{"compound": "Sc₂S₂BrI", "space_group": "Pmm2, no. 25", "system": "atomically thin sheet, 1 layer", "method": "rVV10", "cleavage energy [J/m^2]": 0.28}
{"compound": "16H polytype of CdI2", "space_group": "P63mc", "system": "sheet, 2 layers", "method": "HSE06+D3", "cleavage energy [J/m^2]": 0.14}
{"compound": "HfPt₂S₃Se₃", "space_group": "Cm, no. 8", "system": "atomically thin sheet, 2 layers", "method": "rVV10", "cleavage energy [J/m^2]": 0.45}
{"compound": "TaPdNiTe₃", "space_group": "P2₁/m, no. 11", "system": "atomically thin sheet, 2 layers", "method": "r2SCAN+D3(BJ)", "cleavage energy [J/m^2]": 0.47}
{"compound": "Bi₂Se₂Te", "space_group": "R3m, no. 160", "system": "atomically thin sheet, 2 layers", "method": "HSE06+D3", "cleavage energy [J/m^2]": 0.26}
{"compound": "Nb2Mo2O11", "space_group": "R-3m", "system": "sheet, 2 layers", "method": "MACE-MPA-0+D3(BJ) (machine-learned potential)", "cleavage energy [J/m^2]": 0.50}
{"compound": "CdBr2", "space_group": "R-3m", "system": "sheet, 1 layer", "method": "rVV10", "cleavage energy [J/m^2]": 0.26}
{"compound": "HfNb₂Te₆", "space_group": "C2/m, no. 12", "system": "atomically thin sheet, 2 layers", "method": "r2SCAN+rVV10", "cleavage energy [J/m^2]": 0.15}